DFT results

Compound & Symmetry & Case & Theory & Remark & Result & measured \\
\hline
ZrTiPt2Si2 & P-4m2 & Ga substituting for Si (site 2 of 2), 1 in 8 & r²SCAN & - & substitution energy 0.67 eV & - \\
rhombohedral SrPbScBiO$_{6}$ & R3, No. 146 & - & SevenNet-l3i5+D3(BJ) (machine-learned potential) & - & bulk modulus 123 GPa & - \\
tetragonal MgCu$_{4}$P$_{2}$ & P4$_{2}$/mnm, No. 136 & - & vdW-DF-C09 & - & density of states within about 0.4 eV of the Fermi level 0.158 states/eV per atom & - \\
Rb2KRhCl6 & P-3m1 & neutral Rh interstitial, 30-atom cell, from the pure elements & HSE & - & formation energy 2.33 eV & - \\
tetragonal Sr$_{2}$Pd(101) surface & I4/mcm, No. 140 & thickness t = 12.7 Å & r²SCAN & - & mean distance to the nearest neighbour 3.056 Å; distance between the film's outermost nuclei 11.26 Å; shortest distance between two atoms 2.891 Å & - \\
monoclinic NiAu$_{2}$Sn$_{4}$ & C2/m, No. 12 & - & r²SCAN & - & volume 21.8 Å³/atom & - \\
triclinic InGaB$_{2}$As$_{3}$Sb & P1, No. 1 & - & MACE-MPA-0 (machine-learned potential) & - & volume 20.6 Å³/atom & - \\
tetragonal VRuGa & I4mm, No. 107 & - & GGA-PBEsol & - & bulk modulus 214 GPa & - \\
orthorhombic FeAg$_{3}$F$_{7}$ & Cmmm, No. 65 & $\mathrm{Br_{F}}$ (2-fold site), 7.14% Br doping & r²SCAN & not the ground state & density of states within about 0.4 eV of the Fermi level 0.265 states/eV per atom; spin polarisation near the Fermi level 50.80 %; net spin moment of the cell 8.001 μB; largest spin moment on one atom 4.037 μB & - \\
rhombohedral Sr$_{4}$ZnHg$_{3}$O$_{8}$ & R$\bar{3}$m, No. 166 & - & MACE-MPA-0+D3(BJ) (machine-learned potential) & - & elastic constant C44 4.02 GPa; highest zone-centre vibration of the computed cell 704.7 cm⁻¹; energy of mixing from SrZnO2 and SrHgO2 in the R-3m structure -0.415 meV/atom; Poisson's ratio (Hill average) 0.389 & - \\
monoclinic copper(III) fluoride & C2/m, No. 12 & 2D sheet, 1-layer-thick film & r2SCAN+D3(BJ) & - & largest spin moment on one atom 1.205 μB & - \\
chalcopyrite CuGaSe2 & I-42d & (110) surface, 7.9 Å film & HSEsol & - & calculated band gap 2.08 eV & bulk CuGaSe2 (chalcopyrite, I-42d): band gap 1.7 eV (298 K) \\
rhombohedral Mg$_{2}$Cd$_{3}$S$_{3}$Te$_{2}$ & R3m, No. 160 & - & SevenNet-l3i5 (machine-learned potential) & - & bulk modulus 43 GPa & - \\
monoclinic YCuSTe & P2$_{1}$/c, No. 14 & - & PET-MAD-S 1.6+D3(BJ) (machine-learned potential) & - & bulk modulus 71 GPa & - \\
orthorhombic TiV$_{2}$WN$_{2}$(100) surface & Imm2, No. 44 & thickness t = 3.9 Å & r2SCAN+SOC & - & work function 3.41 eV & - \\
orthorhombic zirconium monogermanide(010) surface & Cmcm, No. 63 & thickness t = 20.1 Å & HSE & - & density of states within about 0.2 eV of the Fermi level 0.418 states/eV per atom & - \\
monoclinic Hf$_{3}$ZrC$_{3}$N & Cm, No. 8 & $\mathrm{S_{N}}$ (next to 3 Hf and 3 Zr), sublattice concentration 1/6 & r²SCAN & - & lattice constant a 5.712 Å; lattice constant b 3.298 Å; lattice constant c 21.62 Å; mean distance from the doped site to its 6 nearest neighbours 2.522 Å; change in volume per atom 1.946 % & - \\
Ti2Nb4Ni9 & Cm & - & BEEF-vdW & - & density of states within about 0.4 eV of the Fermi level 1.001 states/eV per atom & - \\
tetragonal MoWO$_{6}$ & P4mm, No. 99 & - & PBE0 & - & calculated widest gap near the Fermi level 1.943 eV; calculated gap between filled and empty levels 1.943 eV & - \\
L12-ordered Au$_{3}$Cu & - & $\mathrm{Al_{Au}}$, sublattice concentration 1/24 & HISS & - & density of states within about 0.4 eV of the Fermi level 0.240 states/eV per atom & - \\
ScHfAu4 & C2/m & (010) surface, 7.0 Å film & HSE12s & - & work function 4.00 eV & - \\
monoclinic BiIn$_{2}$Sb$_{3}$Te$_{9}$ & Cm, No. 8 & 2D sheet, 1-layer-thick film & HSE06+D3 & - & calculated band gap 0.56 eV & - \\
monoclinic KCaBrI$_{2}$ & P2$_{1}$/m, No. 11 & - & GGA-PBEsol & - & bulk modulus 8 GPa & - \\
Y5P4Sb & R-3m & (11-20) surface, 8.0 Å film & rev-vdW-DF2 & - & density of states within about 0.2 eV of the Fermi level 0.181 states/eV per atom & - \\